{"compound": "La2YLuO6", "space_group": "P3m1", "system": "uniaxial [0001] strain of +1%", "method": "HSE06@PBE", "calculated minimum direct band gap [eV]": 6.071}